Simulation summary

When Sc4TiVPd6 in C2/m is calculated with DFT-r2SCAN (remark: doubtful: the cell and its end members may not have kept one structure), the energy of mixing from Sc2TiPd3 and Sc2VPd3 in the Cmmm structure is -12.28 meV/atom.

We ran DFT-r2SCAN on stannic sulfide in Fd-3m, no. 227 ([001], [110] shear strain component = +1.8%) and found that its energy relative to the unstrained cell is 0.923 meV/atom and its shear stress is 0.694 GPa.

When Cs3SbTe3 in R3m, no. 160 is calculated with DFT-HSE06, the electron effective mass is 0.49 electron masses.

When AgCo3Ru2 in P4/mmm, no. 123 is calculated with DFT-PBEsol (remark: doubtful; without LO-TO splitting), the highest zone-center phonon is 266 cm⁻¹.